Ca4DyO(BO3)3 [Cm] by r2SCAN+rVV10 → volume 12.2 Å³ per atom